Simulation summary

| Compound | Case | Method | Average Au–C(ligand) bond length [Å] | Average Au–OH₂ bond length [Å] | Total number of HBs donated to the outer solvating waters | Hydrogen-bond number NHB (donor: outer waters, acceptor: solute) |
|---|---|---|---|---|---|---|
| [Au(C₅H₇O₂)(H₂O)] in water | linear, singlet, ligand bound by 1 C; ligand, in any protonation state: acetylacetonate | B3LYP-D4/C-PCM with 12 explicit outer waters | 2.100 | 2.118 | 2 | 5 |